Computed values

Q: What does r²SCAN+rVV10 give for NaBrCl3 (P1, triclinic)?
A: The theoretical E_gap is 2.28 eV.

Q: What does HSE06 give for K2LiSrBr5 (Cmc2_1, orthorhombic)?
A: The theoretical E_gap is 5.54 eV.

Task: estimate the HSE06 result for Li4PdSnO6 (C2, monoclinic).
Answer: theoretical E_gap 3.63 eV

Q: What does HSE06 give for CeZnF6 (R-3, rhombohedral)?
A: The theoretical E_gap is 4.54 eV.

Q: What does HSE06 give for ZrSnSe2 (R-3m, rhombohedral)?
A: The theoretical E_gap is 0.00 eV.

Task: estimate the HSE06 result for Na2ZnGeS4 (I-4, tetragonal).
Answer: theoretical E_gap 3.65 eV

Task: estimate the r²SCAN+U result for Na2SrWF8 (Pmmm, orthorhombic).
Answer: theoretical E_gap 3.40 eV

Task: estimate the r²SCAN+rVV10 result for ordered W0.5Mo0.5Te2 (P-6m2, hexagonal).
Answer: theoretical E_gap 0.91 eV

Task: estimate the r²SCAN result for BaLa2CrN4 (Cmcm, orthorhombic).
Answer: theoretical E_gap 0.00 eV

Q: What does HSE06 give for Li4CrO4 (Cmcm, orthorhombic)?
A: The theoretical E_gap is 3.34 eV.

Q: What does HSE06 give for RbMgTiF6 (Imma, orthorhombic)?
A: The theoretical E_gap is 3.27 eV.

Q: What does HSE06 give for ErYCl3 (C2/m) (remark: 4f levels left out)?
A: The theoretical E_gap is 1.27 eV.

Task: estimate the HSE06 result for NaYSi2O6 (C2/c, monoclinic).
Answer: theoretical E_gap 6.75 eV

Task: estimate the HSE06 result for Ca3BiMn4O12 (Pm, monoclinic).
Answer: theoretical E_gap 0.00 eV

Q: What does HSE06 give for Rb2PrGdO4 (P-3m1, trigonal) (remark: 4f levels left out)?
A: The theoretical E_gap is 4.88 eV.

Task: estimate the HSE06 result for C8H3Cl3N2O2 (P-1).
Answer: theoretical E_gap 3.88 eV

Q: What does r²SCAN+rVV10 give for CsAlP2Se2S5 (C2, monoclinic)?
A: The theoretical E_gap is 2.52 eV.

Task: estimate the HSE06 result for FrLa3F10 (Fm-3m, cubic).
Answer: theoretical E_gap 8.91 eV

Task: estimate the HSE06 result for AgTeO3 (P21/c).
Answer: theoretical E_gap 3.02 eV

Task: estimate the HSE06 result for BaInAlTe4 (P4/nbm, tetragonal).
Answer: theoretical E_gap 1.66 eV

Task: estimate the HSE06 result for NiIr2 (P-3m1, trigonal).
Answer: theoretical E_gap 0.00 eV

Task: estimate the HSE06 result for AgP3S6 (P2/c, monoclinic).
Answer: theoretical E_gap 2.53 eV

Q: What does HSE06 give for La3SbP2 (Immm)?
A: The theoretical E_gap is 0.00 eV.

Task: estimate the HSE06 result for SnGe3 (P-4m2).
Answer: theoretical E_gap 0.00 eV